formula & space group & theory & 450 nm reflectance [%] & 550 nm reflectance [%] & 633 nm reflectance [%] & 650 nm reflectance [%] \\
\hline
C15 CaIr$_2$ & Fd$\bar{3}$m & r2SCAN meta-GGA & 69 & 71 & 72 & 73 \\
MoRhPt2 & Pmm2 & r2SCAN meta-GGA & 72 & 71 & 68 & 68 \\
Sc$_5$ZrN$_4$ & C2/m & r2SCAN meta-GGA & 27 & 45 & 50 & 51 \\
SrYAu & P4/nmm & r2SCAN meta-GGA & 39 & 51 & 55 & 54 \\